Simulation summary

PET-OMat-S (machine-learned potential) predicts that Mo3WPt8 (Immm) has a ΔHf of -0.20 eV/atom. PBEsol predicts that a Cs₂TeCl₄Br₂(100) slab (I4/mmm, no. 139) (film thickness 3.8 Å) has a calculated E_gap of 2.78 eV. HISS predicts that Se substituting for S in Y4SnN2S (P-6m2) (1 in 4) has an electronic DOS in a window of about ±0.4 eV centered on the Fermi energy of 0.279 states/eV per atom. HSE06 predicts that Ge₃O₄ (Pbam, no. 55) has a mean atomic volume of 13.0 A^3/atom. PBEsol predicts that the (100) surface of K2CaSn2S4 (C2/m) (13.0 Å film) has a calculated smallest direct gap of 1.237 eV. SevenNet-l3i5 (machine-learned potential) predicts that Ni₃CoFe (Cmcm, no. 63) has a ΔHf of -0.07 eV/atom. N12 predicts that Se_Te (q = 0) in Hf₂Se₃Te (Pm, no. 6) (vs. pure elements, 24 atoms/cell) (remark: doubtful: it includes the strain energy of another functional's geometry) has a formation enthalpy of -0.65 eV. r²SCAN predicts that the (100) surface of NbCu2 (I4/mmm) (8.1 Å film) has a work function of 4.27 eV. PBEsol gives Co₂Fe₄Mn (Fmm2, no. 42) a ΔHf of 0.04 eV/atom. LDA gives Br substituting for O in rutile VO2 (P42/mnm) (1 in 16) (remark: doubtful: it includes the strain energy of another functional's geometry) an energy of substitution of 5.28 eV. SevenNet-0 (machine-learned potential) gives Al₂Ag₂PtPdY₆Mg₆ (P6̄, no. 174) a Voigt–Reuss–Hill shear modulus of 13.97 GPa, a VRH-averaged elastic modulus E of 38.47 GPa, an elastic stiffness constant C11 of 80.59 GPa, an elastic stiffness constant C12 of 48.75 GPa, an elastic stiffness constant C13 of 46.49 GPa and an elastic stiffness constant C33 of 49.41 GPa. AK13 predicts that As_S in MnAg₂GeS₄ (I4̄, no. 82) (substitution level 1/16) (remark: doubtful) has a total magnetic moment per cell of 0.333 μB and a maximum spin magnetic moment on a single atom of 4.439 μB.